PBE0-D3(BJ) on r²SCAN+rVV10 geometries predicts that the reaction Si-C + HCl → Si-Cl + H-C of one molecule with one Si-C bond in hydrogenated amorphous silicon carbide (SiC:H) with 42% H (modelled as Si40C44H60) (mean over 3 typical bonds) (remark: barely checked against measurements; the glass is a bond-switching model; probably about 0.2 eV too low, to judge by coupled cluster on molecules; many such bonds gave no path; at some sites a higher saddle may lie on the way) has a transition-state energy (relative to the free gas and the empty glass) of 2.50 eV and an activation barrier (from the molecule's lowest state beside the bond) of 1.70 eV.